DFT results

Formula, Symmetry, Case, Method, Remark, Step-induced dipole moment μ per edge repeat (μ > 0 lowers the work function) [D]
cubic TiN, No. 225, "type-B close-packed step edge with a triangular microfacet on the Ti-terminated (111) face, unreconstructed single-layer step, vicinal (332) surface, terrace width 13.8 Å, second most stable edge termination in PBEsol at mid-range chemical potentials, lowest-coordinated atom Ti (CN 2), deficit of 0.33 N atoms per period relative to bulk and terraces", RPBE on rescaled PBEsol geometries, such dipoles came out smaller than the few measured ones, 0.514
cubic Co, No. 225, "loosely packed step along the [11-2] direction on the (111) facet, no reconstruction, monolayer-high, from the (132) vicinal surface with 4.9 Å wide terraces", DFT (PBEsol), such dipoles came out smaller than the few measured ones, 0.413